InB2N3 (P3m1, trigonal) (uniaxially strained by -1.2% along [0001]) was studied in DFT-PBEsol, where its length of lattice vector a equals 2.856 angstrom, its c lattice constant equals 14.61 angstrom, its calculated density equals 5.741 g/cm3, its mean nearest-neighbour (NN) spacing equals 1.614 angstrom, its shortest B nearest-neighbour distance equals 1.455 angstrom and its maximum first-shell B–neighbour separation r_max equals 1.725 angstrom. Within DFT (LDA), Cr3MnSi4 (R3, rhombohedral) (biaxially strained by +0.8% in the (0001) plane) is found to have a length of lattice vector a of 6.426 angstrom, a c lattice constant of 7.715 angstrom, a calculated density of 5.837 g/cm3, a mean nearest-neighbour (NN) spacing of 2.272 angstrom, a shortest Cr nearest-neighbour distance of 2.289 angstrom and a maximum first-shell Cr–neighbour separation r_max of 2.787 angstrom.